crystal & symmetry & theory & formation energy [eV/atom] \\
\hline
TlGeF₃ & P2₁/m & r²SCAN+rVV10 & -2.17 \\